## Ge–H bond scission by OH⁻(aq) in the SiGe model cluster Ge(SiH3)F2–H, with 3 extra explicit water molecules and 1 M etchant, via an associative route
B3LYP-D4/C-PCM results
remark: this method missed its lab check; rough, as its top isn't a saddle; ωB97M-V's barriers for Ge and SiGe are far above those from measured etch rates
rise in G at 25 °C evaluated between the same two points as the ωB97M-V barrier: 138.0 kJ mol⁻¹

## H interstitial in amorphous In-Ga-Zn-O (In:Ga:Zn = 2:1:1), sample average
r2SCAN meta-GGA results
remark: a learned potential made the glass; not checked against measurements; the RPA puts such levels lower in energy
(+1/-1) CTL below the CBM (minimum-energy site for each charge, hydridic H only at -1): -1.15 eV

## amorphous In2O3, O atom (neighbours In at 2.10 Å (which has 5 O), In at 2.10 Å (5 O), In at 2.10 Å (5 O); 3.16 Å from the defect) at an O vacancy (charge +2; the missing O was bonded to 3 In; nearest metals In at 2.1 Å, In at 2.1 Å, In at 2.3 Å, In at 3.5 Å and In at 3.6 Å)
r²SCAN ΔSCF results
remark: not checked against measurements; a learned potential made the glass; includes a lasting rearrangement of the glass; without the cell's charged background, about 0.2 eV higher per unit of positive charge
ΔBE(O 1s) relative to the O mean in the defect-free film: 0.35 eV

## fluorosilicate glass (SiOF) with 7 atomic percent fluorine (model composition Si36F8O68), reaction Si-F + NH3 → Si-NH2 + HF of one molecule with one Si-F bond, single site chosen for low product energy, bond length: 1.58 Å, attacked Si coordination: 1 F + 3 O, leaving F coordination: 1 Si
transition-state theory on r²SCAN+rVV10 results
remark: not checked against measurements; the glass is a bond-switching model; no tunnelling or back reaction
log10 of the pre-exponential factor in s⁻¹ at 25 °C, including the zero-point contribution: 14.2
log10(k/s⁻¹) at 400 °C, with the molecule already next to the bond: 6.4
common logarithm of the rate per bond in s⁻¹ at sorption equilibrium with 1 bar of gas at 400 °C: -0.3
log10 of the pre-exponential factor in s⁻¹ at 400 °C, including the zero-point contribution: 13.6
log10(k/s⁻¹) at 900 °C, with the molecule already next to the bond: 9.2
common logarithm of the rate per bond in s⁻¹ at sorption equilibrium with 1 bar of gas at 900 °C: 2.0

## monoclinic HfO2 [P21/c], Mg on Hf's site, net spin 1 μB at charge +1 and 0 μB at charge 0
DD-r²SCAN + one-dimensional multiphonon theory with HSE06 coupling results
remark: the same atoms are lower as another defect; the host also self-traps holes; from an extrapolated curve; near or past the s-wave limit, so it only shows fast capture; such values missed their lab check badly, and real capture can be far faster
direct nonradiative multiphonon hole capture cross section at T = 300 K, initial charge state 0: 1.9e-13 cm²

## gas-phase reaction InCp + H2O → In(OH) + CpH
transition-state theory on ωB97M-V//PBE0-D3(BJ) results
remark: not checked against measurements; the barrier from the reactants' complex may be much higher
lg(k′/s⁻¹) at 200 °C and 100 Pa coreactant partial pressure, pseudo-first-order: -4.4
lg(k′/s⁻¹) at 300 °C and 100 Pa coreactant partial pressure, pseudo-first-order: -3.1
lg(k′/s⁻¹) at 400 °C and 100 Pa coreactant partial pressure, pseudo-first-order: -2.1

## dissociation of adsorbed CH3I into adsorbed CH3 and I on W(110)
optB88-vdW//rev-vdW-DF2 results
remark: not checked against measurements
energy of reaction with all species adsorbed separately: -2.08 eV

## aqueous SiH(GeH3)(OH)-GeH3, before any attack on the bond shown by the dash
B3LYP-D4/C-PCM results
r(Si–Ge_leaving): 2.397 Å

## IrLuSi [Pnma], r2SCAN cell and atomic positions, with c > a > b
r²SCAN + spin-orbit coupling + Boltzmann transport with a constant relaxation time results
remark: the same calculation in r2SCAN missed its lab check on Hall coefficients for a constant mean free path; the mean Hall coefficient's sign depends on the scattering that is assumed
ordinary RH at 295 K (H ∥ a, low-field limit, negative if electron-like): 6.11 ×10⁻¹⁰ m³/C
low-field ordinary Hall constant at 295 K for a field applied along the b direction (positive if hole-like): 2.26 ×10⁻¹⁰ m³/C
ordinary weak-field Hall coefficient at 295 K with the field along the c axis (negative for electron-like carriers): -3.94 ×10⁻¹⁰ m³/C
ordinary Hall coefficient R0 in the weak-field limit at 295 K, averaged over directions (negative for electron-like carriers): 1.48 ×10⁻¹⁰ m³/C

## amorphous 3:1:2 indium-gallium-zinc oxide, Zn atom (bonded to 3 O and 1 H; to 4 O without the defect; 1.72 Å from the defect) at an O vacancy holding one H (charge +1; as H on metal; the missing O was bonded to 1 In, 1 Ga and 2 Zn; nearest metals Zn at 2.0 Å, Zn at 2.0 Å, In at 2.5 Å, Ga at 2.9 Å and Ga at 3.2 Å)
LAK on r²SCAN geometries results
remark: such values missed their lab check; a learned potential made the glass
⁶⁷Zn C_Q: -17.4 MHz

## *CH3C → *CH2C + *H on the Al/Co-terminated CoAl(110) facet
harmonic transition-state theory on rev-vdW-DF2 results
remark: this method missed its lab check on barriers
log10 of the forward rate constant in s⁻¹ at 200 °C: 6.3
log10 of the forward rate constant in s⁻¹ at 300 °C: 7.3
log10 of the forward rate constant in s⁻¹ at 400 °C: 8.0
log10(k_rev/s⁻¹) at 300 °C, per site at unit coverages: 5.1

## gaseous ScCl3(C2H4)
PBE0-D3(BJ) results
dipole moment μ: 4.12 D
E_HOMO: -8.84 eV
theoretical energy difference between the LUMO and the HOMO: 5.99 eV
zero-point vibrational energy (ZPVE): 149.0 kJ mol⁻¹
standard molar entropy at 298 K: 422 J/(mol K)
harmonic ν̃ of the most intense IR band: 459 1/cm